DFT results

| Compound | Case | Theory | Remark | Infrared intensity (per cell, field normal to the surface) [km/mol] |
|---|---|---|---|---|
| α-cristobalite SiO2(101) with 4.9 single silanols per nm² | band of the antisymmetric Si-O stretch of O bonded to two Si (one mode per cell) at the reacting site after the step O-SiMe3* + SiH2(NEt2)2 → O-SiH2(NEt2)* + SiMe3(NEt2) (earlier: SiMe3(NMe2) binds at O-H and loses NMe2 as HNMe2), 1.6 nm² cell | rev-vdW-DF2 | not checked against measurements; the product may have lower forms | 170 |